Calculated properties

compound & symmetry & system & method & remark & result & lab value \\
\hline
body-centered tetragonal ZnO & - & - & GW (G0W0 from PBE) & - & theoretical energy gap 1.92 eV & ZnO (phase not stated): band gap = 3.2 eV (near room temperature) \\
Mo$_3$WSSe$_7$ & - & freestanding sheet, under an in-plane biaxial strain of -2% & HSE06@PBE & doubtful & ionization potential 5.49 eV & - \\
BiSb$_3$S$_6$ & - & freestanding sheet & PBE0@PBE & doubtful & EA 3.30 eV & - \\
rhombohedral InCdAlO$_4$ & No. 160 & external pressure of 7.5 GPa & DFT (PBEsol) & - & directionally averaged hole effective mass (harmonic mean) 2.366 mₑ & - \\